Computed values

AM05 run on BiAgSr2 (P4/mmm), P4/mmm configuration 1 prior to optimization (remark: doubtful: it includes the strain energy of another functional's geometry) finished: formation energy = -0.50 eV/atom
r²SCAN run on Cu4AgPt2Ru (R-3m), +1% (11-20) biaxial strain finished: mean density of states in a window of roughly ±0.2 eV centred on E_F = 0.497 states/eV per atom, spin polarization near E_F = -56.99 %, largest on-site spin moment = 1.750 μB
PBEsol run on Hg3SeTe2 (I-4m2), +3.6% shear strain between [100] and [001] finished: average nearest-neighbor distance = 2.746 Å, shortest Te–X distance (X in the first shell) = 2.799 Å, maximum first-shell bond length around tellurium = 2.822 Å
PBEsol run on Co3GeSi (Cmcm), -1.6% (001) biaxial strain finished: magnetization M = 0.25 μB per atom
rev-vdW-DF2 run on ScGa2B3N6 (P-62m), constrained to the Ga2AlB3N6 lattice (remark: doubtful) finished: m_e* = 0.67 m_0
r²SCAN run on Ga4In3Sb3As4 (R3m), -2% (10-10) biaxial strain finished: elastic strain energy = 8.262 meV per atom, mean in-plane normal stress in the tension-positive convention = -2.324 GPa
MEAM (force field) run on AlCo5 (P-62m), external pressure of 8 GPa finished: average volume per atom = 11.2 A^3/atom
MACE-MPA-0 (machine-learned potential) run on PtRhCr2 (Cmmm), constrained to the V2RhPt lattice finished: Hill shear modulus = 120.4 GPa, Hill-averaged Young's modulus = 287.7 GPa, isotropic Poisson ratio (VRH) = 0.195, polycrystalline longitudinal sound velocity = 5.156 km/s, transverse sound velocity v_t of the polycrystalline aggregate = 3.175 km/s, elastic Debye temperature θ_D = 433.1 K
evGW0@r2SCAN run on GaScRbF7 (Immm) finished: theoretical VBM–CBM gap = 10.04 eV
r²SCAN run on brownmillerite Al2Ca2O5, external pressure of 8 GPa finished: average volume per atom = 10.8 A^3/atom
HISS run on PuOI (P4/nmm) finished: magnetization M = 1.67 μB per atom
MACE-MPA-0 (machine-learned potential) run on As8SeS5 (C2/m) (remark: doubtful: it includes the strain energy of another functional's geometry) finished: formation energy = -0.03 eV/atom
r²SCAN run on NiRu6Al (P4/mmm), on the lattice of NiCu6Al finished: second-order elastic constant C33 = 625.5 GPa, second-order elastic constant C44 = 257.8 GPa, isotropic Poisson ratio (VRH) = 0.358, polycrystalline longitudinal sound velocity = 7.621 km/s, transverse sound velocity v_t of the polycrystalline aggregate = 3.583 km/s, elastic Debye temperature θ_D = 530.9 K
HSE06 run on Be8HfSc3 (Fmmm) finished: theoretical VBM–CBM gap = 0.00 eV
r²SCAN run on In3Co2 (P-3m1) finished: magnetization M = 0.43 μB per atom
r²SCAN run on Ag2RhSrF8 (I-4m2), external pressure of 8 GPa finished: spin polarization near E_F = 85.77 %, largest on-site spin moment = 1.024 μB
r2SCAN+D3(BJ) run on Sb3Ga3N5As (P3m1), +0.5% (0001) biaxial strain finished: mean density of states in a window of roughly ±0.4 eV centred on E_F = 0.211 states/eV per atom, elastic strain energy = 0.518 meV per atom, mean in-plane normal stress in the tension-positive convention = 1.221 GPa
HSE06 run on SnCuSr (P63/mmc) finished: mean density of states in a window of roughly ±0.2 eV centred on E_F = 0.545 states/eV per atom, second-order elastic constant C11 = 61.61 GPa, second-order elastic constant C12 = 71.13 GPa, second-order elastic constant C13 = 23.82 GPa, second-order elastic constant C33 = 56.27 GPa, second-order elastic constant C44 = 24.36 GPa
BEEF-vdW run on CuPS3 (C2/m), C2/m site ordering, fraction of unlike pairs = 43% finished: mean density of states in a window of roughly ±0.4 eV centred on E_F = 0.361 states/eV per atom
LDA run on W3TaSe8 (P-6m2), uniaxial [11-20] strain of -2% finished: mean density of states in a window of roughly ±0.4 eV centred on E_F = 0.207 states/eV per atom
LDA run on WZnGa2 (I-4m2) finished: formation energy = 0.00 eV/atom
rev-vdW-DF2 run on Si5Ge6C (Pm), external pressure of 3 GPa finished: mean density of states in a window of roughly ±0.4 eV centred on E_F = 0.075 states/eV per atom
mBJ run on Ta2O5 (Pbam) finished: m_e* = 0.83 m_0
HSE06 run on In2Ag2MgSr (P-3m1) finished: theoretical VBM–CBM gap = 0.00 eV